Simulation summary

TaN (P-62m), point defect Os_{N}, rich limits from the elemental reference phases or the onset of spontaneous vacancy formation, neglecting secondary compound phases by r2SCAN meta-GGA (remark: not checked against measurements; may not be converged with the cell's size) => solution energy of Os under Ta-rich conditions, relative to bulk Os 6.17 eV, solution energy of Os under N-rich conditions, relative to bulk Os 8.87 eV
perovskite SrTiO3:Ca,Zr (4 Ca_Sr + 4 Zr_Ti per 8 f.u.), one quasi-random atomic arrangement, lattice vectors frozen at their stress-free values, symmetry P1, pseudo-cubic axes a, b, c from shortest to longest, one domain at 0 K by DFT-LDA (remark: the same calculation in r2SCAN+rVV10 missed its lab check; the perovskite cell's tilts and polarity may come from its cation order; the cell is polar, so this may be a frozen ferroelectric's response; omits the quantum motion that keeps real SrTiO3 non-polar) => average static dielectric constant 67.5, εa(0) 104, static εr along b 49.0, static relative permittivity along the c axis 49.5
surface-bound NiI2 on aluminum-terminated NiAl(100) by detailed balance with unit sticking on RPBE//rev-vdW-DF2 (remark: the same calculation in rev-vdW-DF2 missed its lab check on binding energies) => log10(k_des/s⁻¹) at 200 °C -27.5, log10(k_des/s⁻¹) at 300 °C -19.7, log10(k_des/s⁻¹) at 400 °C -14.2
hexagonal BN, Al_{B}–Si_{B} complex, at the measured lattice, charge 0, spin 1/2, about C1 symmetry, nucleus: Si with 3 N at 1.68 to 1.71 Å, part of the defect and with the most spin by r2SCAN on HSE06 geometries => net unpaired spin inside the atomic Voronoi polyhedron 0.584 electrons